HZO (Pc), Fe at the Hf position (FeHf), net spin 4 μB at charge +2 and 5 μB at charge +1, in a metastable form at charge +2; DFT (r2SCAN) (remark: the same atoms are lower as another defect; may be a broken-symmetry spin state; the spin is unsure; a lower electronic state was found; such energies were too low in their lab check); vertical emission energy for radiative capture of an electron by the defect in charge state +2: 2.79 eV
monoclinic HfO2 (P21/c), Al on Hf's site next to Al on Hf's site, net spin 1 μB at charge -1 and 0 μB at charge -2, in a metastable form at charge -1; DD-r²SCAN (remark: one charge is never the lowest (negative U); such values missed their lab check); vertical emission energy for radiative capture of an electron by the defect in charge state -1: 3.50 eV